{"formula": "Ag₂BaSiS₃Se", "sg": "Cmm2", "xc": "HSE06", "computed E_g^dir [eV]": 1.816, "harmonic mean of the directional hole effective masses [m_e]": 0.505}
{"formula": "Bi₄Cu₂Mg₂Ba₃", "sg": "P3̄m1", "case": "+1% biaxial strain parallel to (0001)", "xc": "r2SCAN", "unit cell dimension a [Å]": 4.834, "unit-cell parameter c [Å]": 17.76, "density [g/cm3]": 6.579, "mean nearest-neighbour distance [Å]": 3.066, "distance from barium to the closest atom in its first coordination shell [Å]": 3.565, "maximum first-shell Ba–neighbour separation r_max [Å]": 3.659}
{"formula": "HfCaN₂O₈", "sg": "P3̄", "xc": "r2SCAN", "E_f [eV atom⁻¹]": -1.42}
{"formula": "Hf₅C₄N", "sg": "R3̄m", "xc": "PET-OMat-S (machine-learned potential)", "K_0 [GPa]": 237}